| Formula | Symmetry | Theory | Remark | Result |
|---|---|---|---|---|
| Ba₂AuGa | P2₁/m | r2SCAN meta-GGA | - | total DOS at the Fermi energy calculated with SOC 0.45 per eV per atom |
| SrPtCu₂ | R3m | r2SCAN meta-GGA | - | total DOS at the Fermi energy calculated with SOC 0.38 per eV per atom |
| K3NaOs2O9 | P63/mmc | r2SCAN meta-GGA | - | total DOS at the Fermi energy calculated with SOC 0.21 per eV per atom; cohesive energy Ec including the spin-orbit interaction 4.53 eV atom⁻¹ |
| Au₄Ga₂Sn | Cmmm | r2SCAN meta-GGA | - | total DOS at the Fermi energy calculated with SOC 0.36 per eV per atom |
| Sc₄Ni₃Au | R-3m | r2SCAN meta-GGA | - | total DOS at the Fermi energy calculated with SOC 0.63 per eV per atom |
| SrPdBi | Pnma | r2SCAN+rVV10 | - | total DOS at the Fermi energy calculated with SOC 0.56 per eV per atom |
| CsH₂TeCl₈ | P-1 | r2SCAN+rVV10 | - | total DOS at the Fermi energy calculated with SOC 0.70 per eV per atom |
| Ta5Mo | P4/mmm | r2SCAN meta-GGA | - | total DOS at the Fermi energy calculated with SOC 1.05 per eV per atom |
| CaPt₂Zn₅ | Immm | r2SCAN meta-GGA | - | total DOS at the Fermi energy calculated with SOC 0.36 per eV per atom; cohesive energy Ec including the spin-orbit interaction 2.96 eV atom⁻¹ |
| Rh6IrGa | P4/mmm | r2SCAN meta-GGA | - | total DOS at the Fermi energy calculated with SOC 0.82 per eV per atom |
| Cs3KHg2F9 | P-3m1 | r2SCAN meta-GGA | - | total DOS at the Fermi energy calculated with SOC 0.20 per eV per atom |
| InGaBi | I4mm | r2SCAN+rVV10 | - | total DOS at the Fermi energy calculated with SOC 0.49 per eV per atom |
| Nd2Sb | I4/mmm | r2SCAN+rVV10 | 4f levels left out | total DOS at the Fermi energy calculated with SOC 0.85 per eV per atom |
| ordered BaSb₀.₅As₀.₅ | Cmcm | r2SCAN+rVV10 | - | total DOS at the Fermi energy calculated with SOC 0.04 per eV per atom |
| Ti6SnBi | Amm2 | r2SCAN meta-GGA | - | total DOS at the Fermi energy calculated with SOC 0.57 per eV per atom |
| ordered Sn₀.₇₅Ge₀.₂₅ | P-4m2 | r2SCAN meta-GGA | - | total DOS at the Fermi energy calculated with SOC 0.05 per eV per atom |
| Sr4La2Bi3O2 | I4/mmm | r2SCAN+rVV10 | - | total DOS at the Fermi energy calculated with SOC 0.39 per eV per atom |
| Y₂NiSb₂ | P6₃/mmc | r2SCAN meta-GGA | - | total DOS at the Fermi energy calculated with SOC 0.20 per eV per atom |
| Ca₂Pt₄Zn₅ | Fmmm | r2SCAN meta-GGA | - | total DOS at the Fermi energy calculated with SOC 0.23 per eV per atom; cohesive energy Ec including the spin-orbit interaction 3.58 eV atom⁻¹ |
| Mg3Ir3CuGa2 | P-62m | r2SCAN meta-GGA | - | total DOS at the Fermi energy calculated with SOC 0.28 per eV per atom |
| BaIrIn | C2/m | r2SCAN meta-GGA | - | total DOS at the Fermi energy calculated with SOC 0.57 per eV per atom |
| Ce2TaWN6 | P21/c | r2SCAN meta-GGA | - | total DOS at the Fermi energy calculated with SOC 0.56 per eV per atom |
| LiPaNi₄ | F-43m | r2SCAN meta-GGA | - | total DOS at the Fermi energy calculated with SOC 0.28 per eV per atom |
| Nb3V5Ir4B8 | Pm | r2SCAN meta-GGA | - | total DOS at the Fermi energy calculated with SOC 0.51 per eV per atom; cohesive energy Ec including the spin-orbit interaction 6.62 eV atom⁻¹ |